Calculated properties

ordered PbS0.4Se0.4Te0.2 in R-3m, (11-20) face, 8.6 Å film
functional: DFT-PBE
electron affinity (EA): 3.53 eV

Al3NPAs in P3m1, (11-20) face, 5.5 Å film
functional: DFT-PBEsol
electron affinity (EA): 4.65 eV

AlBN2 in P3m1, (11-20) surface, 12.8 Å film
functional: HSE06@PBE
electron affinity (EA): 2.27 eV

B1 YN, (001) face, 9.7 Å film
functional: BLYP
electron affinity (EA): 2.22 eV

HfSnS4 in Imma, (110) face, 5.1 Å film
functional: DFT-PBE
electron affinity (EA): 4.82 eV

Al3P2As in Pmn21, (100) surface, 9.9 Å film
functional: RPBE
electron affinity (EA): 4.52 eV

orthorhombic Bi2Se3 in Pnma, sheet, 1 layer
functional: r2SCAN+D3(BJ)
electron affinity (EA): 4.31 eV

ilmenite-type LiNbO3, (0001) face, 18.9 Å film
functional: DFT-PBEsol
electron affinity (EA): 2.76 eV
expt.: LiNbO3 (R3c): electron affinity = 1.5 eV

ordered Sc0.5Al0.5N in P3m1, (11-20) face, 8.3 Å film
functional: DFT (LDA)
electron affinity (EA): 2.38 eV

Sn2PbSeTe2 in P3m1, (11-20) surface, 4.4 Å film
functional: HSE06@PBE
electron affinity (EA): 3.44 eV

AlB3P2As2 in R3m, (11-20) face, 8.5 Å film
functional: PBE+D3(BJ)
electron affinity (EA): 4.60 eV

BN, C substituting for N in a sheet, 11.1% C
functional: HSE06@PBE
electron affinity (EA): 4.38 eV

CdCl2 in R-3m, sheet, 3 layers
functional: HSE06@PBE
electron affinity (EA): 3.99 eV

Sc2SeTeS, 2D form
functional: DFT-PBEsol
remark: doubtful
electron affinity (EA): 5.05 eV

ordered GaP0.5As0.5 in C2/m, (001) face, 6.7 Å film
functional: DFT (LDA)
electron affinity (EA): 4.52 eV

GaAl2N3 in P-3m1, (11-20) face, 7.3 Å film
functional: PBEsol+D3
electron affinity (EA): 4.34 eV

BiSbTe3 in Cm, 2D form, 2 layers
functional: PBEsol+D3
electron affinity (EA): 4.23 eV

ordered Ge0.5Sn0.5O2 in Cmmm, (100) face, 13.1 Å film
functional: revPBE+D3
electron affinity (EA): 7.12 eV

GaAlB2N4 in P3m1, (11-20) surface, 5.7 Å film
functional: AM05
electron affinity (EA): 2.87 eV

ordered Cd0.5Hg0.5S0.5Se0.5 in R3m, (11-20) face, 8.5 Å film
functional: DFT-PBEsol
electron affinity (EA): 4.59 eV

Sc3Al2N5 in Immm, (001) surface, 22.8 Å film
functional: DFT-PBEsol
electron affinity (EA): 2.63 eV

BaZrS3 in P3m1, (11-20) face, 8.9 Å film
functional: WC
electron affinity (EA): 2.76 eV

ScZnAlO4 in R3m, (11-20) face, 8.0 Å film
functional: DFT-PBE
electron affinity (EA): 2.52 eV

ordered ZnS0.5Te0.5 in P3m1, (11-20) face, 8.1 Å film
functional: DFT-PBEsol
electron affinity (EA): 3.51 eV

ordered Ga0.5Al0.5Sb in R3m, (11-20) face, 8.6 Å film
functional: DFT (LDA)
electron affinity (EA): 4.31 eV

SrCuFeO3 in Amm2, (010) face, 7.9 Å film
functional: PBEsol+U
electron affinity (EA): 3.48 eV

InBeN in Cmce, (001) surface, 5.0 Å film
functional: DFT-PBEsol
electron affinity (EA): 3.45 eV

zinc-blende Sn0.5Ge0.5, (110) face, 4.4 Å film, hydrogen-capped
functional: DFT-PBE
electron affinity (EA): 3.53 eV

MgCd2S3 in Pmn21, (100) surface, 8.2 Å film
functional: DFT-PBEsol
electron affinity (EA): 4.05 eV

WSSe in Cm, 2D form, 2 layers
functional: HSE06@PBE
electron affinity (EA): 3.33 eV

wurtzite BP in P6_3mc, (10-10) face, 8.3 Å film
functional: DFT-PBEsol
electron affinity (EA): 4.52 eV

BiSbSe2Te in R-3m, sheet, 1 layer
functional: DFT-HSE06
remark: doubtful
electron affinity (EA): 4.63 eV